DFT results

When La₂NbIr₄Si₃ in P-4m2, #115 is calculated with r2SCAN, the mean La Bader volume is 19.7 Å^3, the mean Nb Bader volume is 14.1 Å^3, the mean Ir Bader volume is 22.9 Å^3 and the mean Si Bader volume is 12.6 Å^3.

When CaZn₁₁Ge in C2/m, #12 is calculated with r2SCAN, the per-atom electron population of the occupied Zn(3d) states is 10, the centre of gravity of the occupied Zn 3d states with respect to the Fermi energy is -7.90 eV, the per-atom electron population of the occupied Ge(4s) states is 1.8, the centre of gravity of the occupied Ge 4s states with respect to the Fermi energy is -9.03 eV, the per-atom electron population of the occupied Ge(4p) states is 4.0 and the centre of gravity of the occupied Ge 4p states with respect to the Fermi energy is -4.02 eV.

We ran r2SCAN on ZnAlB in P-3m1, #164 and found that its interband part of Im ε(ω) at a photon energy of 3 eV is 18 and its interband part of Im ε(ω) at a photon energy of 5 eV is 2.7.

When CuNi₂TeO₆ in P1, #1 is calculated with r²SCAN+U, the Cu atomic magnetic moment μ(Cu) is 0.72 Bohr magnetons.

When TaNbNi₁₄ in P4/mmm, #123 is calculated with r2SCAN, the Ta 5d partial density of states at the Fermi level per eV per Ta atom is 0.21, the Nb 4d partial density of states at the Fermi level per eV per Nb atom is 0.29 and the Ni 3d partial density of states at the Fermi level per eV per Ni atom is 0.77.

When Sr3MgPd8 in R3m is calculated with r2SCAN, the electronic DOS at the Fermi energy is 0.59 per eV per atom.

When Sc₄ZnSnO in Cmcm, #63 is calculated with r2SCAN, the unscreened Drude plasma frequency ħω_p is 1.33 eV, the lowest of the three principal unscreened plasma energies is 1.25 eV, the lowest-energy plasmon is 13.28 eV, the fraction of incident sunlight absorbed by an opaque specimen is 48 %, the daylight transmittance of a 10 nm film is 31 % and the hyperbolic window width is 0.00 eV.

When TlCaUBr₆ in P-31c, #163 is calculated with r²SCAN+U shifted to the HSE06 gap, the long-wavelength refractive index is 1.84, the high-frequency dielectric constant is 3.37, the 589 nm refractive index is 1.90, the long-wavelength Δn is 0.017, the birefringence at a wavelength of 589 nm is 0.019 and the Abbe no. is 16.

We ran r2SCAN on Y₂Rh₄In₃ in Cmce, #64 and found that its unscreened Drude plasma frequency ħω_p is 2.60 eV, its lowest of the three principal unscreened plasma energies is 2.30 eV, its lowest-energy plasmon is 13.09 eV, its LSPR quality factor −ε′/ε″ (λ = 633 nm) is 0.18, its fraction of incident sunlight absorbed by an opaque specimen is 40 % and its daylight transmittance of a 10 nm film is 25 %.

We ran r2SCAN on Ca₂Ag₃Ga in Cm, #8 and found that its nearest-neighbour bond length d(Ag–Ga) is 2.63 angstrom and its nearest-neighbour bond length d(Ca–Ag) is 3.11 angstrom.

We ran r2SCAN on BaEu(CN2)Br2 in Cm and found that its net magnetization is 1.0 μB per atom.

We ran r2SCAN on LaCu₄Au in F-43m, #216 and found that its electronic DOS at the Fermi energy is 0.40 per eV per atom.